Computed values

crystal & symmetry & system & method & remark & result \\
\hline
NH2/NH-terminated β-Si3N4(0001) (6.0 NH2 nm⁻², 6.0 NH nm⁻²) & - & band of the scissor of NH2 bonded to Si (2 modes per cell) at the reacting site after the step N-H* + HfCp(NMe2)3 → N-Hf(C5H5)(NMe2)2* + HNMe2, 1.5 nm² cell & DFT (PBEsol) & such values missed their lab check in r2SCAN+rVV10; the product may have lower forms & harmonic wavenumber (intensity-weighted mean) 1454 cm-1 \\
alpha-quartz silica & P3221 & P_Si-H_i complex, charge 0, C1 symmetry, local vibrational mode: the highest of 6, mainly a stretch of P-H & PBEsol at r²SCAN's lattice & - & harmonic wavenumber 2363 cm-1 \\
hydroxylated m-HfO2(-111) with 2.3 terminal and 2.3 bridging OH groups per nm² & - & band of the Hf-Cl stretch of Cl bonded to two Hf (one mode per cell) at the reacting site after the step O-H* + O-HfCl3* → (O)2HfCl2* + HCl (earlier: HfCl4 binds at O-H and loses Cl as HCl), 1.3 nm² cell & DFT (PBEsol) & such values missed their lab check in r2SCAN+rVV10; the product may have lower forms & harmonic wavenumber 349 cm-1 \\
silicon & - & C_Si-Sn_Si complex, charge 0, C3v symmetry, local vibrational mode: the 2nd highest of 2 & RPBE at r²SCAN's lattice & - & harmonic wavenumber (64-site cell, one k-point) 550 cm-1 \\
4H-silicon carbide & - & H_i-N_i complex, 4H polytype, charge 0, Cs symmetry, local vibrational mode: the 7th highest of 8, in a phonon gap & r2SCAN meta-GGA & its lab check passed, but had no case like this & harmonic wavenumber 693 cm-1; harmonic wavenumber (¹⁵N in place of ¹⁴N at the defect's N) 691 cm-1 \\
amorphous InGaZnO4 surface model (OH coverage = 6.9 nm⁻²) & - & band of the O-H stretch of OH bonded to Ga and In (2 modes per cell), 1.2 nm² cell & DFT (PBEsol) & such values missed their lab check in r2SCAN+rVV10; one small patch, and a learned potential made the glass & harmonic wavenumber (intensity-weighted mean) 3683 cm-1 \\
wurtzite ZnO & P63mc & interstitial O, charge 0, C1 but nearly Cs symmetry, local vibrational mode: the 2nd highest of 4, mostly of atoms other than the defect's O & PBEsol at r²SCAN's lattice & its lab check passed, but had no case like this; may lie within the host's longitudinal optical band & harmonic wavenumber 598 cm-1 \\
cubic diamond (carbon) & - & As_C-H_i complex, charge 0, C3v symmetry, local vibrational mode: the 2nd highest of 2, 2-fold degenerate & RPBE at r²SCAN's lattice & - & harmonic wavenumber 1852 cm-1 \\
aluminum nitride & - & B_Al-O_N complex, charge +1, Cs symmetry, local vibrational mode: the highest of 2 & PBEsol at r²SCAN's lattice & - & harmonic wavenumber 971 cm-1 \\
gallium nitride & - & In_Ga-H_i complex, charge -1, Cs symmetry, local vibrational mode: the 2nd highest of 3 & RPBE at r²SCAN's lattice & - & harmonic wavenumber (72-site cell, one k-point) 1353 cm-1 \\
pristine Ru(0001) & - & band of the rock of CH3 bonded to three Ru (the lower in wavenumber of 2 such; one mode per cell) at the reacting site before the step Me* + H* → CH4 (earlier: CH4 dissociates at a bond to H), 1.0 nm² cell & rev-vdW-DF2 & such values missed their lab check in r2SCAN+rVV10 & harmonic wavenumber 423 cm-1 \\
gaseous Ni(OH) & - & name: hydroxonickel & ωB97X-D3(BJ) & - & harmonic wavenumber (mode 1 of 3 in ascending order) 636 cm-1; harmonic wavenumber (mode 2 of 3 in ascending order) 739 cm-1; harmonic wavenumber (mode 3 of 3 in ascending order) 3862 cm-1 \\